crystal	system	functional	remark	pre-recoil Bader charge Q$_{B}$ of the Si that receives the kick [e]	average Bader charge on the bonded Si neighbours prior to recoil [e]
H-capped Si(111) (one H per first-layer Si) functionalized with 7.8 I per nm² by displacement of H	recoil ejection of SiI from the surface, entire SiI fragment knocked perpendicularly away from the surface, initially held by 3 Si–Si bonds with its Si atom 2.45 Å lower than the highest atom, lateral cell area 1.15 nm², 0 K	r2SCAN	Bader's method divides the host's own bonds unreliably	0.49	0.01